Computed values

compound  space group  system  theory  result
B2 TaRu  -  -  PBEsol  density of states within about 0.2 eV of the Fermi level 1.523 states/eV per atom; mean Fermi velocity 3.081 10⁵ m/s
IrO2  -  sheet  rVV10  density of states within about 0.2 eV of the Fermi level 0.836 states/eV per atom
tetragonal PdNi2Si6  No. 139  at 4.5 GPa  LDA  density of states within about 0.2 eV of the Fermi level 0.307 states/eV per atom
monoclinic V2FeNiS2  No. 6  -  PBE  density of states within about 0.2 eV of the Fermi level 0.853 states/eV per atom; spin polarisation near the Fermi level -3.69 %